Simulation summary

TaNbWMo (P4mm) was studied in hybrid DFT (HSE06), where its lowest optical phonon frequency at Γ (imaginary shown as negative) equals 119.2 cm-1.